Computed values

[HSE06] Y4N2BrCl5 (Cm) (remark: doubtful: it includes the strain energy of another functional's geometry): ΔE_mix vs. C2/m Y2NCl3 and C2/m Y2NBr3 = -1.095 meV per atom